Computed values

r²SCAN+rVV10 predicts that the 197Au Mössbauer spectrum of La6Au2NS in P21/c has a quadrupolar splitting for Au of 1.78 mm/s, an electric field gradient (EFG) V<sub>zz</sub> at gold nuclei of 16.2 ×10²¹ V/m² and an EFG asymmetry parameter η at the Au site of 0.46.
r2SCAN predicts that iridium-193 Mössbauer spectra of Mg8IrBi2 in C2/m has a quadrupolar splitting for Ir of 1.15 mm/s, an electric field gradient (EFG) V<sub>zz</sub> at iridium nuclei of 7.23 ×10²¹ V/m² and an EFG asymmetry parameter η at the Ir site of 0.45.
r2SCAN gives recoil-free γ-ray resonance absorption by iridium-193 in Y<sub>2</sub>HfIr<sub>2</sub>In<sub>3</sub> in Amm2 a quadrupolar splitting for Ir of 4.20 mm/s, an electric field gradient (EFG) V<sub>zz</sub> at iridium nuclei of 25.5 ×10²¹ V/m² and an EFG asymmetry parameter η at the Ir site of 0.65.
r2SCAN predicts that the 193Ir Mössbauer spectrum of ErIrSi in Pnma has a quadrupolar splitting for Ir of -2.60 mm/s, an electric field gradient (EFG) V<sub>zz</sub> at iridium nuclei of -14.9 ×10²¹ V/m² and an EFG asymmetry parameter η at the Ir site of 0.91.
r2SCAN gives recoil-free γ-ray resonance absorption by gold-197 in La<sub>8</sub>AuSn<sub>2</sub> in C2/m a quadrupolar splitting for Au of -0.66 mm/s, an electric field gradient (EFG) V<sub>zz</sub> at gold nuclei of -6.18 ×10²¹ V/m² and an EFG asymmetry parameter η at the Au site of 0.04.
r2SCAN gives the 193Ir Mössbauer spectrum of Ba3IrZn2 in Pnma a quadrupolar splitting for Ir of 2.34 mm/s, an electric field gradient (EFG) V<sub>zz</sub> at iridium nuclei of 15.2 ×10²¹ V/m² and an EFG asymmetry parameter η at the Ir site of 0.08.
r2SCAN predicts that recoil-free γ-ray resonance absorption by iridium-193 in RhIrCu in P4/nmm has a quadrupolar splitting for Ir of -0.17 mm/s, an electric field gradient (EFG) V<sub>zz</sub> at iridium nuclei of -1.11 ×10²¹ V/m² and an EFG asymmetry parameter η at the Ir site of 0.00.
r2SCAN gives recoil-free γ-ray resonance absorption by iridium-193 in Ni<sub>2</sub>IrPd in P4/mmm a quadrupolar splitting for Ir of 1.10 mm/s, an electric field gradient (EFG) V<sub>zz</sub> at iridium nuclei of 7.12 ×10²¹ V/m² and an EFG asymmetry parameter η at the Ir site of 0.00.
r2SCAN predicts that recoil-free γ-ray resonance absorption by gold-197 in Pd<sub>4</sub>Ag<sub>7</sub>Au in P-1 has a quadrupolar splitting for Au of -0.85 mm/s, an electric field gradient (EFG) V<sub>zz</sub> at gold nuclei of -7.98 ×10²¹ V/m² and an EFG asymmetry parameter η at the Au site of 0.06.
r2SCAN gives recoil-free γ-ray resonance absorption by iridium-193 in LaIrP<sub>2</sub> in R-3m a quadrupolar splitting for Ir of 1.13 mm/s, an electric field gradient (EFG) V<sub>zz</sub> at iridium nuclei of 7.36 ×10²¹ V/m² and an EFG asymmetry parameter η at the Ir site of 0.00.
r2SCAN gives the 193Ir Mössbauer spectrum of Y2BiIrO8 in Cmmm a quadrupolar splitting for Ir of -0.94 mm/s, an electric field gradient (EFG) V<sub>zz</sub> at iridium nuclei of -5.91 ×10²¹ V/m² and an EFG asymmetry parameter η at the Ir site of 0.40.
r2SCAN predicts that recoil-free γ-ray resonance absorption by iridium-193 in Fe<sub>2</sub>IrPt<sub>5</sub> in Pbam has a quadrupolar splitting for Ir of -0.91 mm/s, an electric field gradient (EFG) V<sub>zz</sub> at iridium nuclei of -5.84 ×10²¹ V/m² and an EFG asymmetry parameter η at the Ir site of 0.20.
r2SCAN predicts that recoil-free γ-ray resonance absorption by gold-197 in Au<sub>2</sub>Bi in I4/mmm has a quadrupolar splitting for Au of 0.38 mm/s, an electric field gradient (EFG) V<sub>zz</sub> at gold nuclei of 3.63 ×10²¹ V/m² and an EFG asymmetry parameter η at the Au site of 0.00.
r2SCAN predicts that recoil-free γ-ray resonance absorption by iridium-193 in Sc<sub>6</sub>IrSb<sub>2</sub> in P-62m has a quadrupolar splitting for Ir of 3.25 mm/s, an electric field gradient (EFG) V<sub>zz</sub> at iridium nuclei of 21.1 ×10²¹ V/m² and an EFG asymmetry parameter η at the Ir site of 0.00.
r2SCAN predicts that recoil-free γ-ray resonance absorption by gold-197 in SrAu<sub>2</sub>Sn<sub>2</sub> in C2/m has a quadrupolar splitting for Au of 0.95 mm/s, an electric field gradient (EFG) V<sub>zz</sub> at gold nuclei of 7.75 ×10²¹ V/m² and an EFG asymmetry parameter η at the Au site of 0.99.
r2SCAN gives recoil-free γ-ray resonance absorption by iridium-193 in BaIr<sub>2</sub> in P6/mmm a quadrupolar splitting for Ir of 2.69 mm/s, an electric field gradient (EFG) V<sub>zz</sub> at iridium nuclei of 16.2 ×10²¹ V/m² and an EFG asymmetry parameter η at the Ir site of 0.67.
r2SCAN predicts that recoil-free γ-ray resonance absorption by iridium-193 in Sc<sub>3</sub>NiIr<sub>2</sub>Al<sub>3</sub> in P-62m has a quadrupolar splitting for Ir of 4.00 mm/s, an electric field gradient (EFG) V<sub>zz</sub> at iridium nuclei of 25.9 ×10²¹ V/m² and an EFG asymmetry parameter η at the Ir site of 0.00.
r2SCAN gives recoil-free γ-ray resonance absorption by gold-197 in LaAu<sub>2</sub>Al<sub>3</sub> in P6/mmm a quadrupolar splitting for Au of -1.87 mm/s, an electric field gradient (EFG) V<sub>zz</sub> at gold nuclei of -17.7 ×10²¹ V/m² and an EFG asymmetry parameter η at the Au site of 0.00.
r2SCAN gives the 193Ir Mössbauer spectrum of Ti2Mn2RhIrSi2 in P-4m2 a quadrupolar splitting for Ir of -0.09 mm/s, an electric field gradient (EFG) V<sub>zz</sub> at iridium nuclei of -0.57 ×10²¹ V/m² and an EFG asymmetry parameter η at the Ir site of 0.00.
r2SCAN predicts that recoil-free γ-ray resonance absorption by gold-197 in Mg<sub>4</sub>Ir<sub>2</sub>Au in I4/mmm has a quadrupolar splitting for Au of 4.32 mm/s, an electric field gradient (EFG) V<sub>zz</sub> at gold nuclei of 40.7 ×10²¹ V/m² and an EFG asymmetry parameter η at the Au site of 0.00.
r2SCAN gives the 193Ir Mössbauer spectrum of YIrP in I41md a quadrupolar splitting for Ir of 5.45 mm/s, an electric field gradient (EFG) V<sub>zz</sub> at iridium nuclei of 34.5 ×10²¹ V/m² and an EFG asymmetry parameter η at the Ir site of 0.38.
r2SCAN predicts that recoil-free γ-ray resonance absorption by iridium-193 in Fe<sub>2</sub>IrPt in P4/mmm has a quadrupolar splitting for Ir of 0.91 mm/s, an electric field gradient (EFG) V<sub>zz</sub> at iridium nuclei of 5.88 ×10²¹ V/m² and an EFG asymmetry parameter η at the Ir site of 0.00.
r2SCAN predicts that the 193Ir Mössbauer spectrum of SrMnIrSi2 in I-4m2 has a quadrupolar splitting for Ir of 0.25 mm/s, an electric field gradient (EFG) V<sub>zz</sub> at iridium nuclei of 1.61 ×10²¹ V/m² and an EFG asymmetry parameter η at the Ir site of 0.00.
r2SCAN gives recoil-free γ-ray resonance absorption by gold-197 in Hf<sub>3</sub>AuIn<sub>2</sub> in P4/mmm a quadrupolar splitting for Au of -2.34 mm/s, an electric field gradient (EFG) V<sub>zz</sub> at gold nuclei of -22.1 ×10²¹ V/m² and an EFG asymmetry parameter η at the Au site of 0.00.
r2SCAN predicts that recoil-free γ-ray resonance absorption by gold-197 in Pd<sub>6</sub>PtAu in C2/m has a quadrupolar splitting for Au of -0.13 mm/s, an electric field gradient (EFG) V<sub>zz</sub> at gold nuclei of -1.26 ×10²¹ V/m² and an EFG asymmetry parameter η at the Au site of 0.06.
r2SCAN gives recoil-free γ-ray resonance absorption by iridium-193 in Sc<sub>4</sub>RhIr in C2/c a quadrupolar splitting for Ir of 2.21 mm/s, an electric field gradient (EFG) V<sub>zz</sub> at iridium nuclei of 13.6 ×10²¹ V/m² and an EFG asymmetry parameter η at the Ir site of 0.57.
r²SCAN+rVV10 predicts that the 197Au Mössbauer spectrum of AuSn2GeTe4 in P2/m has a quadrupolar splitting for Au of 0.32 mm/s, an electric field gradient (EFG) V<sub>zz</sub> at gold nuclei of 2.87 ×10²¹ V/m² and an EFG asymmetry parameter η at the Au site of 0.59.
r²SCAN+rVV10 gives recoil-free γ-ray resonance absorption by iridium-193 in LaIrI in P-3m1 a quadrupolar splitting for Ir of 2.34 mm/s, an electric field gradient (EFG) V<sub>zz</sub> at iridium nuclei of 15.2 ×10²¹ V/m² and an EFG asymmetry parameter η at the Ir site of 0.00.
r2SCAN predicts that recoil-free γ-ray resonance absorption by gold-197 in Sc<sub>2</sub>FeAuC in P4/mmm has a quadrupolar splitting for Au of 0.50 mm/s, an electric field gradient (EFG) V<sub>zz</sub> at gold nuclei of 4.75 ×10²¹ V/m² and an EFG asymmetry parameter η at the Au site of 0.00.